DFT-r2SCAN predicts that an O atom (bonded to 1 Ga and 2 Zn; 2.78 Å from the defect) at interstitial H (charge -1; as H on metal; nearest metals Zn at 1.7 Å, In at 2.0 Å, Ga at 2.4 Å, Zn at 3.0 Å and Ga at 3.1 Å) in amorphous InGaZnO4 (cooled at 3 K/ps) (remark: not checked against measurements; a learned potential made the glass; usually not the lowest form at this charge; without the cell's charged background, about 0.2 eV higher per unit of positive charge; with the core hole its sign may differ) has an initial-state O 1s core-level shift (CLS) from the mean O binding energy in the defect-free film of -0.46 eV and a change in the atom's initial-state O 1s binding energy on introducing the defect of -0.11 eV.